Calculated properties

GGA-PBEsol gives orthorhombic InGa$_2$P$_2$As (Imm2, no. 44) (+2.4% uniaxial deformation along [100]) a strain energy per atom of 4.112 meV atom⁻¹ and a σ (uniaxial, tension positive) of 2.465 GPa.
EAM (force field) gives trigonal CoPdNi (P3m1, no. 156) (-1.5% isotropic strain within the (11$\bar{2}$0) plane) a strain energy per atom of 4.711 meV atom⁻¹ and a half-trace of the in-plane stress tensor (compression negative) of -4.041 GPa.
PET-OMat-S (machine-learned potential) predicts that a sheet of Mo3ReS8 (-1% biaxial strain in its plane) has a strain energy per atom of 2.874 meV atom⁻¹ and an average in-plane stress σ$_{2D}$ (+ tensile, − compressive) of -1.585 N/m.
PET-OMAD-S (machine-learned potential) predicts that monoclinic ordered In$_{0.625}$Ga$_{0.375}$Te (C2, no. 5) (sheared by +2.25% between the [100] and [010] axes) has a strain energy per atom of 0.774 meV atom⁻¹ and a shearing stress of 0.375 GPa.
Stillinger-Weber (force field) gives a two-dimensional crystal of ordered WSe$_{1.5}$Te$_{0.5}$ (uniaxially strained in-plane by +3%, normal to a shortest lattice vector) a strain energy per atom of 10.04 meV atom⁻¹ and an in-plane uniaxial stress (+ tensile, − compressive) of 3.268 N/m.
GFN1-xTB (tight binding) gives orthorhombic NbW$_2$MoSe$_8$ (Pmm2, no. 25) (+2% uniaxial deformation along [001]) a strain energy per atom of 3.122 meV atom⁻¹ and a σ (uniaxial, tension positive) of 2.613 GPa.
MACE-MPA-0 (machine-learned potential) gives Fe2Co3Pt3 (P-4m2) (+1.2% uniaxial strain along [001]) a strain energy per atom of 1.084 meV atom⁻¹ and a σ (uniaxial, tension positive) of 2.213 GPa.
r²SCAN predicts that LiF (-1% uniaxial deformation along [001]) has a strain energy per atom of 0.308 meV atom⁻¹ and a σ (uniaxial, tension positive) of -1.292 GPa.
Tersoff (force field) predicts that orthorhombic ordered Si$_{0.5}$Ge$_{0.5}$ (Imm2, no. 44) (-0.8% uniaxial deformation along [100]) has a strain energy per atom of 0.611 meV atom⁻¹ and a σ (uniaxial, tension positive) of -1.147 GPa.
GGA-PBEsol predicts that a sheet of Mo2ReS3Se3 (+0.75% biaxial strain in its plane) has a strain energy per atom of 0.144 meV atom⁻¹ and an average in-plane stress σ$_{2D}$ (+ tensile, − compressive) of 0.524 N/m.
MACE-MPA-0+D3(BJ) (machine-learned potential) predicts that SC16 GaAs (Pa$\bar{3}$, no. 205) (under biaxial strain of +3% in the (111) plane, other dimensions fixed) has a strain energy per atom of 16.57 meV atom⁻¹ and a half-trace of the in-plane stress tensor (compression negative) of 3.914 GPa.
GGA-PBEsol gives delta-MoN (P6$_3$mc, no. 186) (-2% uniaxial deformation along [0001]) (remark: doubtful) a strain energy per atom of 8.155 meV atom⁻¹.